Calculated properties

Mg-doped GaAlAs$_2$ (P-4m2, 1.4×10²¹ cm⁻³, 12.5% of Ga sites substituted), periodically doped ordered alloy, neutral impurities, r2SCAN cell parameters from before doping, excluding SOC by r²SCAN (remark: the same calculation in HSE06 missed its lab check) => optical mass for E ∥ c in the rigid-band model of the undoped crystal at matched hole density 0.510 m0, optical mass m*$_{opt}$ normal to c (undoped host, rigid bands, same hole concentration) 0.510 m0
InAlP2 (P-4m2) with Be on 12.5% of the In sites (1.4×10²¹ cm⁻³), ordered alloy, periodic array of neutral dopants, at the undoped r2SCAN lattice, no spin-orbit coupling by TASK on r2SCAN geometries (remark: the same calculation in HSE06 missed its lab check) => optical mass for E ∥ c in the rigid-band model of the undoped crystal at matched hole density 0.706 m0, optical mass m*$_{opt}$ normal to c (undoped host, rigid bands, same hole concentration) 0.662 m0